DFT results

## ScAl in Pm-3m, Mn dissolved, chemical-potential range limited by precipitation of the pure elements or by vacancies forming spontaneously, without other compounds as competing phases
PBEsol on r²SCAN geometries results
remark: the same calculation in r2SCAN missed its lab check; this route is in doubt
Q (V_Sc mechanism, equilibrium, Sc-rich, from the most stable site): 4.20 eV
Q (V_Al mechanism, equilibrium, Sc-rich, from the most stable site): 3.34 eV
Q (V_Sc mechanism, equilibrium, Al-rich, from the most stable site): 1.92 eV
Q (V_Al mechanism, equilibrium, Al-rich, from the most stable site): 4.80 eV